Simulation summary

Within r2SCAN+rVV10, rhombohedral LaAlO3(10-14) covered by cubic GaP(110) is found to have a work of separation of 1.58 J/m², a shortest distance across of 1.95 Å and an interface dipole of 1.70 eV.